With PET-OMAD-S (machine-learned potential), we obtain for cadmium diarsenide in I4₁22 (ε_[001] = +0.8%, uniaxial) a volume of 24.8 Å³/atom.

Calculations on CdGe2I6 in C2/m with HSE06 hybrid DFT yield a computed lowest direct bandgap of 2.983 eV.

Calculations on Na₂SnSrTe₄ in I-42m with r2SCAN meta-GGA yield a volume of 32.7 Å³/atom.

With HSE06 hybrid DFT, we obtain for BiO₄Y in C2/c a computed lowest direct bandgap of 2.329 eV.